Calculated properties

crystal & system & method & remark & result \\
\hline
isolated Au atom on free-standing monolayer 1H-MoS$_2$ containing a tilt grain boundary of misorientation angle 21.8° made of 5- and 7-membered rings with S-S homoelemental bonds & in its most strongly bound position & r²SCAN+rVV10 & - & out-of-plane distance from the center plane of the sheet 1.08 Å; atoms-in-molecules (AIM) charge on Au 0.00 e; shortest Au–S interatomic distance 2.29 Å; shortest Au–Mo interatomic distance 2.71 Å \\
aqueous etch step in which HF cleaves the Si-O bond of Si(OH)$_2$-O in the ring cluster Si(OH)$_2$O(SiH$_2$O) used to model strained SiO$_2$ & associative attack at 1 molar etchant, with 3 more water molecules included explicitly & r²SCAN-D4/SMD//B3LYP-D4 & this method missed its lab check; in ωB97M-V/SMD it lies below a neighboring minimum, so is no barrier from that side & G(TS2) − G(separated reactants) for Si–O bond breaking with H transfer at 25 °C -34.2 kJ/mol \\
otherwise H-saturated Si(001)(2×1) containing rebonded SB steps & reaction SiH2Cl* + H* → SiH2* + HCl(g) (elimination from an adsorbed fragment; the group's Cl leaves with the other site's H, and its Si atom bonds to that site) at two neighbouring rebonded atoms at a step's foot (Si-SiH2Cl and Si-H), slab model with a 4.73 nm² lateral cell & transition-state theory on ωB97M-V//r²SCAN+rVV10 with a CCSD(T) cluster correction & not checked against measurements & log10(k/s⁻¹) at 400 °C -9.9; log10(k/s⁻¹) at 600 °C -4.7; log10(k/s⁻¹) at 800 °C -1.3; log10(k/s⁻¹) at 1000 °C 1.0 \\
an adlayer of atomic F on Si-terminated C54-TiSi2(111) & 1.36 nm² cell & r²SCAN+rVV10//rev-vdW-DF2 & not checked against measurements; the surface itself rearranges; lies above a mixture of thinner and denser layers in rev-vdW-DF2 & integral formation energy per adsorbate at 2.2 nm⁻², referred to gaseous F$_2$ -4.11 eV \\